Computed values

| Compound | Symmetry | Case | Functional | Remark | Result |
|---|---|---|---|---|---|
| rhombohedral Al3Y2N5 | #166 | - | DFT (PBE) | - | directionally averaged hole effective mass (harmonic mean) 0.426 mₑ |
| rhombohedral InFe3O6 | #146 | - | DFT (PBE) | - | directionally averaged hole effective mass (harmonic mean) 2.039 mₑ; largest atomic spin magnetic moment 3.820 Bohr magnetons |
| tetragonal ordered Hf0.25Zr0.75O2 | #111 | -3% biaxial strain in the (110) plane | DFT (PBE) | doubtful | directionally averaged hole effective mass (harmonic mean) 1.506 mₑ |
| tetragonal ordered W0.75Mo0.25S3 | #75 | - | DFT (PBEsol) | - | directionally averaged hole effective mass (harmonic mean) 2.219 mₑ |